Relaxed structures from a DFT study of the reaction Hf-O + CH3OH → Hf-OCH3 + H-O of one molecule with one Hf-O bond in amorphous HfSiO4

They can include metastable forms, forms that only their symmetry keeps from distorting, and reference structures, such as a clean host or a free molecule. Many lattices were held, and may come from another functional. Learned potentials proposed many of the starting structures, and made any amorphous part.

A cell of the film with the gas or its products, at a minimum along the reaction's path (1 C, 4 H, 18 Hf, 73 O and 18 Si atoms), relaxed in r2SCAN+rVV10:
114
Lattice="11.5174 -0.1137 0.3405 -0.1137 11.4599 0.1998 0.3405 0.1998 11.2879" pbc="T T T"
H 3.859 2.928 0.261
O 0.754 8.464 1.006
O 4.516 -0.003 1.059
O 3.539 2.694 1.156
Hf 1.483 1.666 1.276
O 9.698 9.094 1.298
O 8.316 11.339 1.324
O 8.614 2.328 1.352
O 0.93 3.574 1.401
Si 8.528 3.984 1.544
Si 10.765 7.852 1.5
O 11.276 0.594 1.557
H 5.447 2.265 1.881
H 4.996 3.997 1.858
C 4.635 2.983 2.049
O 10.018 4.371 1.995
O 7.528 7.07 1.991
O 2.55 6.313 2.212
O 3.52 9.19 2.156
Hf 7.775 9.305 2.254
Hf 1.947 8.192 2.534
Si 4.484 10.417 2.493
O 5.981 9.892 2.698
Hf 9.769 0.678 2.752
Si 11.307 3.78 2.807
O 7.507 4.237 2.787
O 2.101 1.072 3.009
O 10.586 7.175 2.964
H 4.271 2.912 3.07
O 5.023 6.336 3.291
Si 3.459 5.966 3.491
O 10.955 2.383 3.599
Hf 6.948 6.294 3.762
O 1.046 9.444 3.793
O 8.343 10.733 3.767
O 11.537 4.933 3.925
O 4.086 11.162 3.888
O 7.877 8.231 4.109
O 8.709 1.728 4.232
Si 10.452 6.122 4.223
Si 3.013 0.665 4.253
O 3.077 4.633 4.282
O 8.911 5.603 4.403
O 2.896 7.273 4.44
O 10.905 11.405 4.701
Hf 7.939 3.612 4.825
O 6.325 4.761 4.939
Si 0.522 10.43 4.918
Hf 7.39 0.276 5.038
O 3.683 1.91 5.007
O 6.587 2.143 5.36
O 1.84 11.321 5.509
O 10.95 6.827 5.56
Hf 10.652 1.657 5.694
Si 7.666 8.383 5.719
O 4.015 9.131 5.842
O 0.945 2.385 5.876
Hf 2.587 3.641 5.936
O 9.811 3.55 5.881
O 6.771 7.052 5.918
Si 3.225 7.718 5.967
O 6.638 9.653 5.998
O 5.414 0.065 6.155
O 8.766 0.266 6.374
O 11.4 9.474 6.499
O 4.565 3.968 6.663
O 8.905 8.648 6.674
Si 5.132 9.952 6.667
Hf 5.062 2.011 6.76
O 4.106 6.661 6.847
O 1.816 7.755 6.771
O 7.782 4.366 6.924
Hf 5.887 5.441 6.856
O 1.851 4.978 7.095
O 11.145 0.376 7.263
Si 9.345 4.193 7.343
Hf 11.323 7.518 7.344
O 3.138 2.045 7.448
Hf 1.556 0.889 7.562
Hf 9.714 10.309 7.656
O 9.936 5.577 7.956
O 6.37 2.279 8.237
O 4.887 9.708 8.225
O 9.802 2.92 8.262
Hf 2.455 6.33 8.449
O 2.383 10.709 8.419
O 6.092 5.591 8.825
O 0.476 6.624 8.805
O 10.563 8.737 8.819
O 0.642 2.02 8.904
O 2.998 8.127 9.136
Si 3.444 9.651 9.086
O 8.836 10.524 9.399
Si 10.74 2.569 9.583
O 3.565 5.237 9.658
Si 6.056 2.167 9.8
O 4.916 1.039 9.879
O 8.647 7.173 9.909
Si 5.121 5.137 10.044
Hf 10.31 5.835 10.037
O 9.884 1.485 10.422
O 5.466 3.566 10.406
O 10.851 3.981 10.365
Hf 9.376 9.021 10.508
O 3.831 10.136 10.58
O 7.281 1.717 10.749
Si 4.046 0.183 10.935
O 2.605 0.867 11.058
O 5.555 6.062 11.307
Hf 7.335 6.861 11.418
Si 8.668 1.375 11.452
O 8.499 5.08 11.518
O 10.673 7.164 11.51
O 7.603 8.943 11.507

A cell of the film after the reaction (1 C, 4 H, 18 Hf, 73 O and 18 Si atoms), relaxed in r2SCAN+rVV10:
114
Lattice="11.5174 -0.1137 0.3405 -0.1137 11.4599 0.1998 0.3405 0.1998 11.2879" pbc="T T T"
Hf 6.906 6.436 0.362
O 0.731 8.581 0.789
O 8.92 2.123 1.084
O 9.629 9.019 1.236
O 8.212 11.22 1.184
Hf 1.194 1.433 1.348
O 1.19 3.45 1.294
O 4.575 11.386 1.29
H 5.518 3.506 1.413
Si 8.756 3.761 1.373
Si 10.788 7.869 1.355
O 11.149 0.131 1.612
O 10.245 4.368 1.6
H 4.178 4.658 1.588
C 5.126 4.321 2.025
O 6.064 5.403 2.032
O 7.785 7.082 2.148
O 2.406 6.431 2.237
O 3.322 9.295 2.187
Hf 7.743 9.269 2.245
Si 11.445 3.757 2.531
Hf 1.724 8.308 2.466
Si 4.477 10.335 2.524
Hf 9.656 0.698 2.685
O 7.939 3.671 2.738
O 5.862 9.55 2.732
O 10.915 7.22 2.881
O 2.103 0.956 2.963
H 4.971 3.961 3.045
O 10.95 2.313 3.127
H 8.743 6.134 3.092
O 0.082 4.955 3.39
Si 3.094 6.1 3.644
Hf 6.513 6.542 3.71
O 0.83 9.57 3.701
O 8.148 10.839 3.696
O 4.598 6.686 3.82
O 4.134 11.138 3.909
O 9.045 5.725 3.967
Si 10.664 6.115 4.09
Si 3.001 0.602 4.232
O 7.838 8.308 4.17
O 2.799 4.673 4.274
O 8.841 1.648 4.444
O 2.385 7.352 4.542
O 10.935 0.028 4.632
Hf 7.937 3.559 4.703
O 6.411 4.852 4.714
O 3.605 1.898 4.943
Si 0.414 10.457 4.941
Hf 7.348 0.258 5.101
O 6.546 2.13 5.246
O 10.967 6.681 5.532
O 1.809 11.272 5.508
O 9.839 3.682 5.691
Si 7.605 8.382 5.764
O 3.931 9.115 5.84
Hf 10.466 1.599 5.919
O 0.838 2.298 5.87
Hf 2.443 3.6 5.908
O 6.657 7.092 5.926
Si 3.05 7.752 5.988
O 6.588 9.658 6.071
O 4.487 3.955 6.415
O 5.224 11.514 6.37
O 8.677 0.183 6.499
O 11.317 9.428 6.491
Hf 4.991 2.024 6.667
Hf 5.767 5.431 6.701
O 8.863 8.553 6.715
Si 5.05 9.934 6.688
O 7.752 4.342 6.787
O 3.952 6.642 6.786
O 1.71 7.815 6.915
O 1.759 4.952 7.075
Si 9.321 4.199 7.182
O 11.072 0.283 7.407
O 3.097 2.026 7.406
Hf 11.225 7.449 7.356
Hf 1.549 0.811 7.521
Hf 9.632 10.212 7.739
O 9.87 2.78 7.923
O 9.862 5.531 7.921
O 6.252 2.28 8.178
O 4.805 9.671 8.24
Hf 2.364 6.312 8.454
O 2.333 10.665 8.471
O 5.972 5.43 8.604
O 0.37 6.531 8.8
O 10.448 8.62 8.85
O 0.664 1.988 8.856
O 2.954 8.079 9.225
Si 3.397 9.607 9.154
Si 10.687 2.417 9.37
O 8.62 10.333 9.414
O 3.486 5.136 9.548
Si 6.02 2.194 9.768
O 4.926 1.026 9.92
Si 5.053 5.094 9.901
Hf 10.183 5.731 10.029
O 8.506 6.979 9.998
O 9.831 1.245 10.101
O 10.613 3.811 10.164
O 5.491 3.592 10.384
Hf 9.18 8.836 10.523
O 7.322 1.759 10.641
O 3.799 10.149 10.624
Si 4.126 0.172 11.018
O 5.473 6.22 10.971
Si 8.69 1.203 11.239
O 2.725 0.905 11.297
O 8.495 4.907 11.49
O 10.636 7.094 11.467
O 7.469 8.749 11.608
